Calculations on CaAlBSnO6 (R3, No. 146) with PET-OMat-S (machine-learned potential) yield a lowest zone-centre optic mode frequency (negative when imaginary) of 75.99 cm^-1.

With MACE-MPA-0 (machine-learned potential), we obtain for the Cr-Cu compound CrCu2 (I4/mmm, No. 139) (remark: not the ground state) a lowest zone-centre optic mode frequency (negative when imaginary) of 122.5 cm^-1.

With r2SCAN+D3(BJ), we obtain for Kr (P63/mmc, No. 194) (-1% uniaxial strain parallel to [1-100]) a lowest zone-centre optic mode frequency (negative when imaginary) of 23.33 cm^-1.

Calculations on vanadium tin antimonide (V6SnSb) (Pm-3, No. 200) with SevenNet-0 (machine-learned potential) yield a lowest zone-centre optic mode frequency (negative when imaginary) of 91.41 cm^-1.

With HSE06, we obtain for Mg3HgN2O (P4/mmm, No. 123) a lowest zone-centre optic mode frequency (negative when imaginary) of 107.9 cm^-1.

Calculations on palladium copper oxide (Pd3CuO) (Pm-3m, No. 221) with PET-OMat-S (machine-learned potential) yield a lowest zone-centre optic mode frequency (negative when imaginary) of 80.77 cm^-1.

With r2SCAN, we obtain for CdBe2S2Se (R3m, No. 160) a lowest zone-centre optic mode frequency (negative when imaginary) of 59.31 cm^-1.

Calculations on Co2NiCuAl4 (Pmm2) with PBEsol yield a lowest zone-centre optic mode frequency (negative when imaginary) of 65.15 cm^-1.

Calculations on C7H12Cl6N6O6 (C2, No. 5) (at p = 1 GPa) with rVV10 yield a lowest zone-centre optic mode frequency (negative when imaginary) of 51.24 cm^-1.

Calculations on the Zr-Ga-Al compound Zr3Ga3Al2 (Pmmm, No. 47) with PET-OMAD-S (machine-learned potential) yield a lowest zone-centre optic mode frequency (negative when imaginary) of 90.52 cm^-1.

With HISS, we obtain for CaSiSe3 (Pm-3m, No. 221) a lowest zone-centre optic mode frequency (negative when imaginary) of -151.5 cm^-1.

Calculations on C5H9NSe3S (P1, No. 1) with MACE-MPA-0+D3(BJ) (machine-learned potential) yield a lowest zone-centre optic mode frequency (negative when imaginary) of 25.34 cm^-1.

Calculations on cobalt indium tin antimonide (Co2In2SnSb) (R3m, No. 160) with PBEsol yield a lowest zone-centre optic mode frequency (negative when imaginary) of 78.92 cm^-1.

With PET-OMat-S (machine-learned potential), we obtain for barium cerium germanide (BaCeGe2) (Cmcm, No. 63) a lowest zone-centre optic mode frequency (negative when imaginary) of 52.50 cm^-1.

With PET-OMat-S (machine-learned potential), we obtain for the Ag-Co-Al compound AgCo3Al4 (P4/mmm, No. 123) a lowest zone-centre optic mode frequency (negative when imaginary) of 65.55 cm^-1.

With Stillinger-Weber (force field), we obtain for Cd4ZnS4Te (Imm2, No. 44) a lowest zone-centre optic mode frequency (negative when imaginary) of 48.19 cm^-1.

Calculations on the Y-Li-Sn compound YLi2Sn2 (P4/nmm, No. 129) with r2SCAN (remark: doubtful: it relaxed to a cell whose proportions differ from the given one's by over 8%) yield a lowest zone-centre optic mode frequency (negative when imaginary) of 59.51 cm^-1.

With r2SCAN+D3(BJ), we obtain for C10H18Br2N4S2Sn (P-1) (at 2 GPa) a lowest zone-centre optic mode frequency (negative when imaginary) of 48.93 cm^-1.

With PBEsol, we obtain for MgZr3Ir2NiZn2 (Amm2) a lowest zone-centre optic mode frequency (negative when imaginary) of 101.8 cm^-1.

With MEAM (force field), we obtain for the Mn-Co compound MnCo7 (Fm-3m, No. 225) a lowest zone-centre optic mode frequency (negative when imaginary) of 134.9 cm^-1.

Calculations on the Co-Pt-Fe compound CoPt3Fe12 (P4/mmm, No. 123) with PET-OMat-S (machine-learned potential) yield a lowest zone-centre optic mode frequency (negative when imaginary) of 74.74 cm^-1.

Calculations on the Ni-Ag compound Ni7Ag4 (C2/m, No. 12) with EAM (force field) yield a lowest zone-centre optic mode frequency (negative when imaginary) of 53.42 cm^-1.

With GAM, we obtain for Ga2BN3 (Imm2, No. 44) (at p = 5 GPa) a lowest zone-centre optic mode frequency (negative when imaginary) of 160.6 cm^-1.

With optB88-vdW, we obtain for tetragonal CsO2 (biaxially strained by -1.2% in the (001) plane) a lowest zone-centre optic mode frequency (negative when imaginary) of 159.3 cm^-1.

Calculations on Ta3WS6 (R3) with PET-OMAD-S (machine-learned potential) yield a lowest zone-centre optic mode frequency (negative when imaginary) of 106.5 cm^-1.

With MACE-MPA-0 (machine-learned potential), we obtain for Hf3Fe4Sn (R-3m) a lowest zone-centre optic mode frequency (negative when imaginary) of 100.8 cm^-1.

With PBEsol, we obtain for Cs2AgLaCl6 (Fm-3m) a lowest zone-centre optic mode frequency (negative when imaginary) of -32.28 cm^-1, a direction-averaged optical dielectric constant of 3.260, a long-wavelength index of refraction (isotropic average) of 1.806 and a double refraction (n_e − n_o) of 0.000.

With EAM (force field), we obtain for the Ta-Ni-Al compound Ta2Ni2Al (P4/mbm, No. 127) a lowest zone-centre optic mode frequency (negative when imaginary) of 79.90 cm^-1.

With MACE-MPA-0 (machine-learned potential), we obtain for barium palladium sulfide (Ba2PdS) (R-3m, No. 166) a lowest zone-centre optic mode frequency (negative when imaginary) of 55.67 cm^-1.

Calculations on the Ti-Ru-Ni-Bi compound Ti2RuNiBi2 (I-42d, No. 122) with PBEsol yield a lowest zone-centre optic mode frequency (negative when imaginary) of 68.91 cm^-1.

With r2SCAN, we obtain for Fe2Mn (Immm) (remark: not the ground state; doubtful) a lowest zone-centre optic mode frequency (negative when imaginary) of 123.9 cm^-1.

Calculations on Tl2TeCl4Br2 (I4/mmm) with PET-OMAD-S (machine-learned potential) yield a lowest zone-centre optic mode frequency (negative when imaginary) of -52.25 cm^-1.